glassy GeS2, reaction Ge-S + NH3 → Ge-NH2 + H-S of one molecule with one Ge-S bond, pre-reaction complex at one 2.14 Å bond chosen for a low-energy transition state, attacked Ge bonded to 3 S, leaving S bonded to 2 Ge, Ge–S–Ge angle 100° by r²SCAN+rVV10 (remark: a learned potential made the glass) → leaving-group distance d(Ge–S_lg) at the attacked Ge 2.19 angstrom, Ge–N distance (attacked atom to the molecule's N) 2.00 angstrom, distance between the N of the molecule and the transferred H 1.03 angstrom, d(S_leaving–H_transferred) 3.11 angstrom